Calculated properties

* SrMg2InSn (I4mm), Na substituting for Sr, 1 in 9: MACE-MPA-0 (machine-learned potential) substitution energy E_sub 1.34 eV
* B20 FeSi, Fe-site Ag (Ag_Fe), substituted fraction x = 1/32: DFT (LDA) (remark: doubtful: it includes the strain energy of another functional's geometry) substitution energy E_sub 4.88 eV